DFT results

compound & symmetry & functional & remark & enthalpy of mixing ΔH$_{mix}$ from the R$\bar{3}$m end members RhTeS$_2$ and IrTeS$_2$ [meV atom⁻¹] \\
\hline
Ir$_2$RhTe$_3$S$_6$ & C2/m & SCAN+rVV10 & doubtful: it includes the strain energy of another functional's geometry & 0.667 \\
IrRh2Te3S6 & C2/m & r2SCAN meta-GGA & doubtful: the cell and its end members may not have kept one structure & -0.259 \\